formula  symmetry  functional  result  observed
β-gallium(II) sulfide  P6₃/mmc, no. 194  r2SCAN+D4  E_form -0.78 eV atom⁻¹  formation enthalpy -196 kJ/mol
cubic Hg₃ZnS₄  P4̄3m, no. 215  r2SCAN+rVV10  bulk modulus B 66 GPa  -